At the DFT-r2SCAN level, an O atom (bonded to 2 Ga and 2 Zn; 2.44 Å from the defect) at interstitial H (charge -1; as H on metal; nearest metals Zn at 1.7 Å, Ga at 1.8 Å, Zn at 2.7 Å, Ga at 2.9 Å and Zn at 3.0 Å) in amorphous InGaZnO4 (remark: not checked against measurements; a learned potential made the glass; usually not the lowest form at this charge; without the cell's charged background, about 0.2 eV higher per unit of positive charge; with the core hole its sign may differ) shows an initial-state O 1s core-level shift (CLS) from the mean O binding energy in the defect-free film of 0.06 eV and an initial-state contribution to the O 1s binding energy shift, referenced to the same atom with no defect present of 0.05 eV.